WMo$_{3}$S$_{8}$ in #187 by PBE+D3(BJ) -> K$_{0}$ 62 GPa
GeSSe in #156 by PBE+D3(BJ) -> K$_{0}$ 40 GPa